First-principles data

cubic Cu [Fm-3m, No. 225], substitutional Mn-F pair (both on Cu sites), 108-site cell, d_pair = 2.01 Å, site-to-site distance 2.53 Å, 4 host neighbors in common / DFT (r2SCAN) / shortest F-Cu distance 2.36 Å / displacement of F off the lattice site 0.50 Å